First-principles data

With r2SCAN+D3(BJ), we obtain for Ga4NAs3 (Pmm2) an average DOS within approximately ±0.2 eV of the Fermi level of 0.019 states/eV per atom.
Calculations on PtNiSe$_{4}$ (C2/m) (on the lattice of PtNiS4) with rVV10 yield an average DOS within approximately ±0.2 eV of the Fermi level of 0.460 states/eV per atom.